An O atom (bonded to 1 In, 1 Ga and 2 Zn; 2.91 Å from the defect) at an O vacancy holding two H (charge 0; as two H on metals; the missing O was bonded to 2 In and 1 Zn; nearest metals In at 2.1 Å, In at 2.5 Å, Zn at 2.5 Å, Zn at 2.6 Å and Zn at 3.7 Å) in amorphous InGaZnO4 of low density (4.75 g/cm³) was studied in HSE06 on r²SCAN geometries (remark: such values missed their lab check; a learned potential made the glass), where its oxygen-17 quadrupolar coupling C_Q equals 3.12 MHz.